Computed values

orthorhombic Al8Cu4Y (space group No. 71), neutral Cu vacancy defect, 26-atom host supercell, chemical potentials taken from the elemental phases by SCAN (remark: doubtful: it includes the strain energy of another functional's geometry) → energy of formation 1.20 eV
(11-20)-oriented rhombohedral ordered In0.25Ga0.5Al0.25As surface (space group No. 160), 4.1-Å-thick slab by GGA-PBE → ionization potential (IP) 5.30 eV
rhombohedral GeBi2Se2Te2 (space group No. 160), nanosheet, 2 ML by DFT-LDA → cleavage energy 0.38 J/m2
(010)-oriented monoclinic ordered CoSi0.25Ge0.75 surface (space group No. 8), 5.5-Å-thick slab by GGA-PBEsol → density of electronic states g(E) within roughly 0.2 eV on either side of the Fermi level 0.963 states/eV per atom
WMoTe4 (space group P21/m), neutral H interstitial, 24-atom cell by PBE+D3(BJ) → density of electronic states g(E) within roughly 0.4 eV on either side of the Fermi level 0.338 states/eV per atom
Nb4Co4Sn3Pb (space group P-43m), Bi substituting for Sn, 1 in 6 by r²SCAN (remark: doubtful: the moment doesn't fit the electron count, so bands are partly filled on this k-mesh) → total spin moment per cell 0.654 μB, maximum atom-resolved spin moment 0.100 μB
tetragonal SnTiSrBaO6 (space group No. 82) by r²SCAN (remark: doubtful) → hole effective mass m_h* harmonically averaged over directions 1.186 m_e
Sb2Se3, sheet by PW91 → ionization potential (IP) 5.25 eV
(100)-oriented monoclinic ordered Sc0.5In0.5N surface (space group No. 12), 9.7-Å-thick slab by GGA-PBEsol → surface energy σ 2.16 J/m2
rhombohedral Sc2O3 (space group No. 167) by GGA-PBEsol → cell length a 5.322 angstrom, c 14.15 angstrom, mass per unit volume 3.957 g/cm³, mean distance to the closest neighbouring atom 2.060 angstrom, mean Sc–neighbor distance (6 nearest neighbors) 2.123 angstrom; vs experiment: Sc2O3 (cubic, Ia-3): density 3.86 g/cm³ (293 K)
2H-WTe2 (space group No. 194), nanosheet, 4 ML by HSE06@PBE → ionization potential (IP) 4.75 eV
Rb (space group Im-3m) by DFT-LDA → density of electronic states g(E) within roughly 0.4 eV on either side of the Fermi level 0.900 states/eV per atom
BP, (10-10) thin film, ~8 Å thick, outermost B replaced by Ga by GGA-PBE → work function Φ 4.42 eV
gamma-Ge3N4 (space group Fd-3m) by DFT-LDA → computed VBM–CBM gap 2.20 eV
(11-20)-oriented hexagonal ordered ScTa0.5Nb0.5N2 surface (space group No. 187), 6.2-Å-thick slab by GGA-PBE → mean distance to the closest neighbouring atom 2.076 angstrom, film thickness (nucleus to nucleus) 4.581 angstrom, minimum interatomic distance 1.958 angstrom
(010)-oriented monoclinic Sn2Pb3S5 surface (space group No. 12), 8.4-Å-thick slab by GGA-PBE → electron affinity 3.37 eV
(110)-oriented tetragonal ordered Mg0.2Zn0.8O surface (space group No. 139), 8.5-Å-thick slab by r²SCAN → surface energy σ 0.89 J/m2
BiSb (space group R3m), (11-20) surface, 8.8 Å film by GGA-PBEsol (remark: doubtful: it includes the strain energy of another functional's geometry) → surface energy σ 0.41 J/m2
tetragonal ordered In0.5Al0.5P (space group No. 115), neutral P vacancy defect (next to 4 In), (001)-oriented, in-plane biaxial strain of -1%, supercell size 32 atoms by GGA-PBEsol → mean outward relaxation of the nearest neighbours around the defect -0.247 angstrom, largest host-atom relaxation distance 0.247 angstrom
cubic Si2C (space group No. 227) by r²SCAN → E_f 0.81 eV atom⁻¹
orthorhombic NiPd2Co (space group No. 25), substitutional Fe impurity at the Co site, 25% Fe substitution by GGA-PBEsol → cell length a 2.641 angstrom, lattice constant b 3.606 angstrom, c 5.352 angstrom, average distance from the impurity site to the 12 nearest atoms 2.603 angstrom, relative variation of the volume per atom 0.464 %
In3Ga2P3As2 (space group Cm), neutral As-on-In antisite (next to 1 As and 3 P), 30-atom cell, from the pure elements by PET-OMAD-S+D3(BJ) (machine-learned potential) → energy of formation 1.66 eV
rock-salt SrS (space group Fm-3m) by GW (G₀W₀@PBE) → computed VBM–CBM gap 3.91 eV; vs experiment: band gap 4.3 eV (face-centred cubic)
C15 Al2Sc (space group No. 227) by r²SCAN+D3(BJ) → density of electronic states g(E) within roughly 0.4 eV on either side of the Fermi level 0.502 states/eV per atom